Simulation summary

Task: estimate the r²SCAN+rVV10 result for Zn/Si co-substituted wurtzite AlN with cation-site fractions of 8.33% Zn and 8.33% Si ((0001) film, +3% biaxial strain, one Al40Zn4Si4N48 SQS) (remark: not checked against measurements).
Answer: static permittivity perpendicular to c (at fixed strain) 8.81 and static permittivity along c (at fixed strain) 10.18

Task: estimate the rev-vdW-DF2 result for CHCCHCHCC adsorbed on Si-terminated IrSi(011) (axes b < a < c).
Answer: net Bader charge on the adsorbate -2.50 e, work function change on adsorption (one adsorbate per 1.57 nm²) -0.27 eV and highest harmonic wavenumber of the adsorbate 3049 cm-1

Task: estimate the rev-vdW-DF2 result for inward diffusion of N at the Cu(100) surface (1.7 N atoms/nm², from its most stable site up to 2.15 Å deep to that 2.15 to 4.3 Å deep).
Answer: overall barrier (without zero-point energy) 0.53 eV, zero-point correction to the barrier -0.03 eV and rate prefactor (300 °C) 8.5e+12 s⁻¹

Task: estimate the LDA on r²SCAN+rVV10 geometries result for a wurtzite-phase AlN (0001) layer between two grounded Ti (0001) contacts (8 cation planes thick, hcp Ti strained to fit the film, single domain) (remark: the same calculation in r2SCAN+rVV10 missed its lab check; the electrode is strained by up to 5.9%; an interface reacted; includes any change in the interface's bonding).
Answer: change in the electron barrier on polarization switching (pointing away from the electrode minus toward it) -0.97 eV

Task: estimate the ωB97X-D3(BJ) result for gaseous CoCl2⁻ (triplet, anion of: cobalt dichloride).
Answer: Co-Cl distance (center to ligand) 2.179 Å and Cl-Co-Cl angle 180 degrees

Q: What does transition-state theory on HSE06-D3(BJ)//r²SCAN+rVV10 give for the ligand transfer F* + AlCl(CH3)2 → Cl* + AlF(CH3)2, which hands Cl to a top Ga atom (originally bonded to 3 F and 2 O) on β-Ga2O3(010) slab with a fluorinated surface holding 11.6 F per nm² (1.37 nm² supercell) (remark: r2SCAN+rVV10 missed its lab check on barriers; a higher saddle may lie on the way; a lower path may exist; the products lie above the transition state; the surface is metastable, as it has a lower form)?
A: The log10 of the rate constant of crossing the barrier in s⁻¹ (from the adsorbed state, 150 °C) is 7.9, the log10 of the rate constant of crossing the barrier in s⁻¹ (from the adsorbed state, 250 °C) is 8.9 and the log10 of the rate constant of crossing the barrier in s⁻¹ (from the adsorbed state, 350 °C) is 9.6.

Q: What does HSE06 ΔSCF on r²SCAN geometries give for the Sn_{Ga}-O_{i} complex in indium gallium zinc oxide [No. 10] (Ga and Zn ordered in rows, charge -1, atom: Sn with 6 O at 1.93 to 2.17 Å, part of the defect) (remark: such values missed their lab check, which had only other elements)?
A: The core-level Sn 3d binding-energy shift (relative to Sn on Ga's site at charge +1) is -1.72 eV.

Q: What does optB88-vdW//PBE0-D3(BJ) give for the gas-phase reaction cyclo[C(CH3)CH2CH2CH2CH] → cyclo[C(CH3)CHCH2CHCH] + H2 (remark: the same calculation in ωB97M-V missed its lab check on main-group barriers)?
A: The activation enthalpy at 298 K (one step) is 214.5 kJ/mol.

Q: What does B2GP-PLYP-D3(BJ)//ωB97X-D3(BJ) give for the H-loss channel forming GeH(OH)2⁻ in DEA to gaseous GeH2(OH)2 (remark: not checked against measurements)?
A: The thermochemical threshold energy at 0 K is 1.58 eV.

Q: What does harmonic transition-state theory on optB88-vdW//rev-vdW-DF2 give for the elementary step CH3OH* → CH3O* + H* on F-covered Mo(110) with 7.1 preadsorbed F atoms per nm² (supercell area of 1.12 nm²) (remark: the same calculation in rev-vdW-DF2 missed its lab check on clean surfaces' barriers; the barrier may be too high, as the path starts above the reactants' lowest state; the layer rearranges into a higher form than its reference, and a lower one may exist; any barrier to entering the layer is left out)?
A: The log10 of the reaction probability per collision from the gas (300 °C, if the layer doesn't block it) is -0.3.

Q: What does harmonic transition-state theory on r²SCAN+rVV10//rev-vdW-DF2 give for splitting of Zn(C2H5)F* into co-products ZnF* and C2H5* on the (111) face of rhodium (remark: the same calculation in rev-vdW-DF2 missed its lab check on barriers; the saddle is mainly another motion than the bond's breaking; the slab's lower magnetic state isn't used)?
A: The log10 of the forward rate constant in s⁻¹ (200 °C) is 10.2, the log10 of the forward rate constant in s⁻¹ (300 °C) is 10.6, the log10 of the forward rate constant in s⁻¹ (400 °C) is 10.9, the log10 of the backward rate constant in s⁻¹ (300 °C, per site at unit coverages) is 5.6 and the log10 of the reaction probability per collision from the gas (300 °C) is 0.0.

Q: What does HSE06-D3(BJ)//r²SCAN+rVV10 give for the reaction GeH3CH3(g) → GeH2CH3* + H* (dissociative adsorption) at two bonded surface atoms (bare Ge and bare Ge) on otherwise hydrogen-covered germanium (110) surface (1.36 nm² supercell) (remark: not checked against measurements)?
A: The adsorption energy before reaction (negative if bound) is -0.58 eV and the reaction energy (from the separated reactants to the product) is -1.87 eV.

Task: estimate the TASK on r²SCAN geometries result for Si3Ge (P-4m2) with Ga on 4.17% of the Si sites (1.5×10²¹ cm⁻³) (ordered alloy, periodic array of neutral dopants, site beside 2 Si and 2 Ge, at the undoped r2SCAN lattice, site symmetry mm2, no spin-orbit coupling) (remark: not checked against measurements; another form is close in energy, and other methods may prefer it).
Answer: number of free holes per dopant 1

Q: What does r²SCAN+rVV10 on rev-vdW-DF2 geometries give for an ordered monolayer of the sulfonic acid C6H6O3S (R-SO3H → RSO3* + ½ H2, R = phenyl) on bare W(110) substrate (packing density 4.72 molecules/nm², 2 per supercell) (remark: not checked against measurements)?
A: The reaction energy per molecule (from the uncoated surface and the gas, negative if favourable) is -3.10 eV and the work function of the uncoated surface is 5.02 eV.

Task: estimate the DD-RSH-CAM result for Hf_{As} in α-diarsenic tritelluride (Wyckoff position 4i, 6-fold coordinated by Te, average bond length 2.87 Å) (remark: this method missed its lab check).
Answer: highest stable charge 1 e and lowest stable charge 0.00 e

Task: estimate the r²SCAN+rVV10 result for BuPO3H2 adsorbed on amorphous SiO2 with 2.1 OSiMe3 and 2.1 OH per nm² (0.69 intact molecules per nm²) (remark: not checked against measurements; one small patch, and a learned potential made the glass; the surface is metastable, as it has a lower form).
Answer: adsorption energy (negative if bound) -1.48 eV

Q: What does RPBE//rev-vdW-DF2 give for Ru(CH3C(CH)C(CH2)CH3)* → Ru* + CH3C(CH)C(CH2)CH3* on Ru(10-11)?
A: The activation barrier from the adsorbed reactant is 0.54 eV.

Task: estimate the HSE result for Al_{Sn} in rutile tin(IV) oxide (charge 0, spin 1/2, about C2v symmetry, nucleus: O with 1 Al at 1.95 Å and 2 Sn at 2.06 to 2.07 Å, 2.74 Å from the atom with the most spin, mean of 4 alike).
Answer: principal ¹⁷O hyperfine value (smallest in size) 1.52 MHz, principal ¹⁷O hyperfine value (middle in size) 1.64 MHz, principal ¹⁷O hyperfine value (largest in size) -12.8 MHz and core-polarization part of the isotropic ¹⁷O hyperfine coupling 3.84 MHz

Task: estimate the transition-state theory on optB88-vdW//r²SCAN+rVV10 result for the reaction Si-H* + AsH3 → Si-AsH2* + H2 on H/Si0.5Ge0.5(100)-(2×1) (two H per dimer, one on each atom) (1.22 nm² periodic slab, gas held at 10 Pa) (remark: r2SCAN+rVV10 missed its lab check on sticking probabilities; one random arrangement of the alloy; with estimated vibrations).
Answer: log10 of the rate constant of the reaction from the adsorbed state in s⁻¹ (250 °C) -6.1

Task: estimate the HSE result for a Ga atom (bonded to 4 O at 1.80 to 1.92 Å; 1.0 Å into the β-Ga2O3 from the interface) in a stack of amorphous SiO2 layer on beta-Ga2O3(001) (remark: one small model of the interface).
Answer: intrinsic-atomic-orbital (IAO) charge of Ga (ground state) 1.17 e

Task: estimate the rev-vdW-DF2 result for the band of the skeletal bend at Al bonded to six O (mixed with the antisymmetric Al-O stretch of O bonded to two Al and Hf; skeletal bend at Hf bonded to six O; one mode per cell) at the reacting site after the step O-H* + Hf(OMe)4 → O-Hf(OMe)3* + MeOH on hydroxylated α-Al2O3(0001) slab bearing 15.3 bridging OH per square nanometer of surface (1.4 nm² surface cell) (remark: not checked against measurements; the product may have lower forms; less sure, as it couples to atoms that were held).
Answer: infrared intensity (per cell, field normal to the surface) 50 km/mol

Task: estimate the PBE0-D3(BJ) result for the gas-phase reaction MoF4Cl → MoF4 + Cl.
Answer: Mo-Cl distance to the leaving ligand in the reactant 2.213 Å, total Wiberg-Mayer bond order to the leaving ligand 1.07, relaxed force constant of the bond that breaks 299 N/m, Bader charge on the leaving ligand in the reactant -0.39 e and electronic dissociation energy to unrelaxed fragments 349 kJ/mol

Task: estimate the ωB97M-V//ωB97X-D3(BJ) result for gaseous Mo(OH)2F2.
Answer: ground-state spin multiplicity 3

Q: What does LAK on r²SCAN geometries give for an O atom (bonded to 1 Ga and 2 Zn at 1.83 to 1.94 Å) in amorphous In-Ga-Zn oxide (In:Ga:Zn = 1:3:6) (defect-free, quenched sample 3) (remark: such values missed their lab check; a learned potential made the glass)?
A: The quadrupole coupling C_Q of ¹⁷O is 4.94 MHz.

Task: estimate the r²SCAN-D4//PBE0-D3(BJ) result for the gas-phase reaction AlH2(NiPr2) → AlH + HNiPr2 (remark: not checked against measurements).
Answer: reaction enthalpy at 298 K 222.2 kJ/mol

Q: What does r²SCAN+rVV10 give for the band of the Hf-N stretch of NH2 bonded to Hf (mixed with the rock of NH2 bonded to Hf and Si; motion of the slab's own bonds; one mode per cell) at the reacting site after the step N-HfCl3* + NH3 → N-HfCl2(NH2)* + HCl (earlier: HfCl4 binds at N-H and loses Cl as HCl) on β-Si3N4(0001) with 6.0 NH2 and 6.0 NH per nm² (1.5 nm² cell) (remark: the product may have lower forms; less sure, as it couples to atoms that were held)?
A: The share of the named motion in the band is 40 %.

Q: What does HISS give for an O vacancy holding two H in amorphous In-Ga oxide (In:Ga = 2:1) (remark: a learned potential made the glass; not checked against measurements; only 4 of 8 sites gave a value)?
A: The standard deviation over sites of the reaction energy per H of filling the vacancy from H2 gas (charge 0 when empty and 0 when filled, Fermi level at the conduction band minimum) is 0.28 eV and the standard deviation over sites of the reaction energy per H of filling the vacancy from H2 gas (charge +2 when empty and 0 when filled, Fermi level at the conduction band minimum) is 0.29 eV.

Q: What does rev-vdW-DF2//r²SCAN+rVV10 give for the reaction 1/2 Cl2(g) → Cl(surface) on Ir(111), with a quarter layer of O in fcc hollows (2×2), after adsorbing 3.9 Cl per nm² (1.02 nm² cell) (remark: r2SCAN+rVV10 missed its lab check)?
A: The mean reaction energy (from zero up to this coverage) is -1.51 eV.

Q: What does ωB97X-D3(BJ) give for the gas-phase silylation GeCl4 + SiH4 → GeCl3SiH3 + HCl?
A: The Ge-Cl distance (reacting bond in the first reactant) is 2.11 Å, the Ge-Cl Mayer bond order (reacting bond in the first reactant) is 1.12, the Hirshfeld charge on the Ge in the first reactant is 0.42 e, the H-Si distance (reacting bond in the second reactant) is 1.48 Å and the H-Si Mayer bond order (reacting bond in the second reactant) is 0.96.

Q: What does HSE06 on r²SCAN+rVV10 geometries give for wurtzite GaN doped with 16.7% La on the cation sites (zero external stress, single Ga40La8N48 SQS cell, lowest-lying free (unconstrained) switching path found, 48-f.u. cell)?
A: The calculated band gap (at the transition state) is 2.43 eV.

Task: estimate the r²SCAN-D4/SMD//B3LYP-D4 result for the aqueous cleavage of the Si-N bond of Si(OH)2-NH in the ring Si(OH)2NH(SiH2NH)2 (a cluster model of silicon nitride) by HF (3 further explicit waters, etchant at 1 mol/L, associative path) (remark: this method missed its lab check).
Answer: Gibbs energy of the reactant complex relative to the separated reactants (25 °C) 19.6 kJ/mol, Gibbs energy of the first transition state relative to the separated reactants (Si-F forms, 25 °C) 36.0 kJ/mol, Gibbs energy of the intermediate relative to the separated reactants (adduct, 25 °C) -8.0 kJ/mol, Gibbs energy of the second transition state relative to the separated reactants (Si-N breaks, 25 °C) -6.5 kJ/mol and Gibbs energy of the product complex relative to the separated reactants (25 °C) -49.4 kJ/mol

Q: What does LAK + Boltzmann transport with a constant mean free path give for Lu7Te [Cmcm] (r2SCAN structure, axes a < b < c) (remark: not checked against measurements; a lower, magnetic state may exist)?
A: The transverse orbital magnetoresistance Δρ/ρ (averaged over three axes, with field times mean free path at 100 T nm) is 2.0 %, the transverse orbital magnetoresistance Δρ/ρ (averaged over three axes, with field times mean free path at 1000 T nm) is 68 %, the longitudinal orbital magnetoresistance Δρ/ρ (averaged over three axes, with field times mean free path at 100 T nm) is 0.53 % and the longitudinal orbital magnetoresistance Δρ/ρ (averaged over three axes, with field times mean free path at 1000 T nm) is 9.0 %.